First-principles data

Formula, Symmetry, System, Theory, Result, measured
MoSi2-type Au2Al, I4/mmm, -, vdW-DF3-opt2, volume 16.5 Å³ per atom, -
O3 W1, P2₁/c, +3.6% shear strain between [001] and [010], M06-SX, calculated smallest direct gap 3.808 eV, "unstrained O3 W1 (monoclinic, P21/c): band gap = 2.8 eV"